DFT results

compound, space group, system, method, result
Ca2MgTeSe2, Immm, (130) surface, r2SCAN+rVV10, IP 4.92 eV
La₃GeC(100) surface, Pm3̄m, -, r2SCAN+rVV10, surface energy σ 0.82 J m-2